First-principles data

Ni6GeSi2 in P-6, hexagonal; r2SCAN meta-GGA; ρ 8.027 g/cc; avg. NN distance rNN 2.327 angstrom; a-axis length 6.373 angstrom; c-axis length 2.829 angstrom; Ni-site bond distance averaged over the first neighbor shell 2.461 angstrom
rutile titanium dioxide in P4_2/mnm, tetragonal; r2SCAN meta-GGA; ρ 4.250 g/cc; avg. NN distance rNN 1.948 angstrom; a-axis length 4.597 angstrom; c-axis length 2.954 angstrom; average Ti-site bond length (6 nearest neighbors) 1.959 angstrom [measured: density 4245 kg/m³ (rutile, calculated from lattice parameters), a = 4.584, c = 2.953 Å (rutile)]
Ir9FeCr2 in P-3m1, trigonal; r2SCAN meta-GGA; ρ 18.97 g/cc; avg. NN distance rNN 2.677 angstrom; a-axis length 5.385 angstrom; c-axis length 6.588 angstrom; Fe–neighbour distance averaged over the 12 closest atoms 2.694 angstrom; Cr–neighbour distance averaged over the 12 closest atoms 2.690 angstrom
SnCd4Te5 in I4/mmm, tetragonal; r2SCAN meta-GGA; ρ 6.950 g/cc; avg. NN distance rNN 3.030 angstrom; a-axis length 4.332 angstrom; c-axis length 30.72 angstrom; average Cd-site bond length (6 nearest neighbors) 3.064 angstrom
AuLuSTe in R-3m, rhombohedral; rVV10; ρ 8.235 g/cc; avg. NN distance rNN 2.723 angstrom; a-axis length 4.482 angstrom; c-axis length 36.96 angstrom; average Lu-site bond length (4 nearest neighbors) 2.771 angstrom
ordered Tl2Sb0.5As0.5Bi in I-4, tetragonal; r2SCAN meta-GGA; ρ 7.939 g/cc; avg. NN distance rNN 2.822 angstrom; a-axis length 6.704 angstrom; c-axis length 13.33 angstrom; average Tl-site bond length (4 nearest neighbors) 2.900 angstrom
ordered In0.25Al0.75Sb in P-43m, cubic; r2SCAN meta-GGA; ρ 4.595 g/cc; avg. NN distance rNN 2.702 angstrom; a-axis length 6.272 angstrom; average Sb-site bond length (4 nearest neighbors) 2.717 angstrom
NbVCl6 in I4/mmm; DFT (PBEsol) (remark: not the ground state); ρ 2.737 g/cc; avg. NN distance rNN 2.373 angstrom; a-axis length 6.741 angstrom; c-axis length 9.522 angstrom; average Cl-site bond length (2 nearest neighbors) 2.382 angstrom
ZnAg3V2 in P4/mmm, tetragonal; r2SCAN meta-GGA (remark: not the ground state; doubtful); ρ 8.893 g/cc; avg. NN distance rNN 2.727 angstrom; a-axis length 2.727 angstrom; c-axis length 12.33 angstrom; average Ag-site bond length (12 nearest neighbors) 2.787 angstrom
AlB2AsPSb in Cm, monoclinic; HSE06 hybrid DFT; ρ 4.403 g/cc; avg. NN distance rNN 2.144 angstrom; a-axis length 19.22 angstrom; b-axis length 3.639 angstrom; c-axis length 6.307 angstrom; β (conventional cell) 109.1 °
Na2PdF3Br in Amm2; DFT (PBEsol); ρ 4.168 g/cc; avg. NN distance rNN 2.146 angstrom; a-axis length 3.339 angstrom; b-axis length 9.444 angstrom; c-axis length 7.309 angstrom; average Na-site bond length (6 nearest neighbors) 2.556 angstrom
AgCu3Nb8 in I4mm, tetragonal; DFT (PBEsol); ρ 8.948 g/cc; avg. NN distance rNN 2.723 angstrom; a-axis length 4.616 angstrom; c-axis length 18.15 angstrom; Cu–neighbour distance averaged over the 9 closest atoms 2.696 angstrom; Ag–neighbour distance averaged over the 9 closest atoms 2.706 angstrom
Cr8Ta3Zr in P-4m2, tetragonal; r2SCAN meta-GGA; ρ 10.41 g/cc; avg. NN distance rNN 2.577 angstrom; a-axis length 4.910 angstrom; c-axis length 6.946 angstrom; average Zr-site bond length (16 nearest neighbors) 2.923 angstrom
BiCsTe2 in R-3m, rhombohedral; r2SCAN meta-GGA; ρ 5.971 g/cc; avg. NN distance rNN 3.345 angstrom; a-axis length 4.626 angstrom; c-axis length 26.89 angstrom; average Cs-site bond length (6 nearest neighbors) 3.834 angstrom
ordered Sn0.5Ge0.5S0.5Te0.5 in Pmn2_1, orthorhombic; r2SCAN+rVV10; ρ 5.454 g/cc; avg. NN distance rNN 2.670 angstrom; a-axis length 4.017 angstrom; b-axis length 11.60 angstrom; c-axis length 4.589 angstrom; Te–neighbour distance averaged over the 3 closest atoms 2.744 angstrom
GaCuHf in P-6m2, hexagonal; r2SCAN meta-GGA; ρ 10.75 g/cc; avg. NN distance rNN 2.544 angstrom; a-axis length 4.141 angstrom; c-axis length 6.485 angstrom; average Cu-site bond length (3 nearest neighbors) 2.430 angstrom
MgGa2Se4 in P-42m; HSE06 hybrid DFT; ρ 4.450 g/cc; avg. NN distance rNN 2.453 angstrom; a-axis length 5.491 angstrom; c-axis length 5.936 angstrom; average Mg-site bond length (4 nearest neighbors) 2.570 angstrom
Li5HBr3F in Cm, monoclinic; r2SCAN meta-GGA; ρ 2.550 g/cc; avg. NN distance rNN 2.111 angstrom; a-axis length 12.53 angstrom; b-axis length 3.563 angstrom; c-axis length 8.991 angstrom; β (conventional cell) 107.3 °
half-Heusler BiRhZr, biaxially strained by +1% in the (001) plane; r2SCAN meta-GGA; ρ 10.07 g/cc; avg. NN distance rNN 2.785 angstrom; distance from rhodium to the closest atom in its first coordination shell 2.785 angstrom; distance from rhodium to the furthest atom in its first coordination sphere 2.785 angstrom; strain along the (001) plane normal -0.858 %
AgZn2AlO4 in I-42m; r2SCAN meta-GGA; ρ 5.629 g/cc; avg. NN distance rNN 1.892 angstrom; a-axis length 4.821 angstrom; c-axis length 8.368 angstrom; average Al-site bond length (4 nearest neighbors) 1.766 angstrom
Ga2CuPd3 in P4/mmm, tetragonal; r2SCAN meta-GGA; ρ 10.31 g/cc; avg. NN distance rNN 2.611 angstrom; a-axis length 3.141 angstrom; c-axis length 8.520 angstrom; average Ga-site bond length (9 nearest neighbors) 2.648 angstrom
Mg6TeS5 in Cm, monoclinic; r2SCAN meta-GGA; ρ 2.473 g/cc; avg. NN distance rNN 2.474 angstrom; a-axis length 7.083 angstrom; b-axis length 12.30 angstrom; c-axis length 7.078 angstrom; β (conventional cell) 109.2 °
ZrTi2CuGa2 in I4/mmm; r2SCAN meta-GGA; ρ 6.742 g/cc; avg. NN distance rNN 2.775 angstrom; a-axis length 4.075 angstrom; c-axis length 23.13 angstrom; average Ga-site bond length (12 nearest neighbors) 2.844 angstrom
Lu2B2O4SeS in Cm; r2SCAN meta-GGA; ρ 5.066 g/cc; avg. NN distance rNN 1.791 angstrom; a-axis length 16.15 angstrom; b-axis length 5.390 angstrom; c-axis length 4.117 angstrom; β (conventional cell) 90.13 °
nickel germanide in Pmmn, orthorhombic; r2SCAN meta-GGA; ρ 8.426 g/cc; avg. NN distance rNN 2.452 angstrom; a-axis length 2.810 angstrom; b-axis length 4.562 angstrom; c-axis length 4.039 angstrom; average Ge-site bond length (12 nearest neighbors) 2.659 angstrom
LuBO3 in Pmmn; DFT (PBEsol); ρ 6.677 g/cc; avg. NN distance rNN 1.505 angstrom; a-axis length 3.543 angstrom; b-axis length 5.233 angstrom; c-axis length 6.272 angstrom; average Lu-site bond length (12 nearest neighbors) 2.662 angstrom [measured: LuBO3 (phase not stated): density 6.9 g/cm³]
ScLaSe2 in R-3m, rhombohedral; DFT (PBEsol); ρ 6.121 g/cc; avg. NN distance rNN 2.790 angstrom; a-axis length 3.975 angstrom; c-axis length 20.33 angstrom; average La-site bond length (6 nearest neighbors) 2.997 angstrom
ErNaO2 in I4_1/amd, tetragonal; DFT (PBEsol); ρ 7.025 g/cc; avg. NN distance rNN 2.256 angstrom; a-axis length 4.559 angstrom; c-axis length 10.11 angstrom; average Er-site bond length (6 nearest neighbors) 2.279 angstrom
AuB in P4/nmm; r2SCAN meta-GGA; ρ 13.90 g/cc; avg. NN distance rNN 2.217 angstrom; a-axis length 3.088 angstrom; c-axis length 5.206 angstrom; average Au-site bond length (4 nearest neighbors) 2.251 angstrom
Os2YP2 in I4/mmm, tetragonal; r2SCAN meta-GGA; ρ 11.16 g/cc; avg. NN distance rNN 2.506 angstrom; a-axis length 4.078 angstrom; c-axis length 9.504 angstrom; average Os-site bond length (4 nearest neighbors) 2.351 angstrom
FeV2 in Fddd, orthorhombic; DFT (PBEsol); ρ 7.299 g/cc; avg. NN distance rNN 2.380 angstrom; a-axis length 4.927 angstrom; b-axis length 7.272 angstrom; c-axis length 8.012 angstrom; average V-site bond length (12 nearest neighbors) 2.627 angstrom
ordered Mg0.75Cd0.125Zn0.125Se in P4/mmm, tetragonal; r2SCAN meta-GGA; ρ 4.799 g/cc; avg. NN distance rNN 2.700 angstrom; a-axis length 5.495 angstrom; c-axis length 10.95 angstrom; average Se-site bond length (6 nearest neighbors) 2.744 angstrom